Computed values

When the band of the torsion of OH bonded to Si (mixed with the bend of OH bonded to Al; the lower in wavenumber of 2 such; one mode per cell) at the reacting site after the step Al-O-H* + Hf(NMe2)4 → Al-O-Hf(NMe2)3* + HNMe2 (earlier: AlMe3 monomer binds at O-H and loses Me as CH4, then H2O replaces the grafted group's Me with OH, releasing CH4 (twice)) on α-cristobalite SiO2(101) surface with 4.9 single silanol groups per nm² (lateral cell size 1.6 nm²) is calculated with r²SCAN+rVV10 (remark: the product may have lower forms), the share of the named motion in the band is 58 %.